Computed values

VMnNi6 (P4/mmm) by r²SCAN+rVV10 => E_f -0.20 eV/atom
MoSeI (F-43m) by r²SCAN => E_f -0.59 eV/atom
Pa2O4S (R-3m) by HSE06 => theoretical direct gap E_g^dir 2.56 eV
Na2B2F7(BF4) (C2) by GGA-PBE => D_calc 1.54 g/cc, formation energy with respect to competing phases 14 meV/atom, cohesive energy E_c 5.01 eV/atom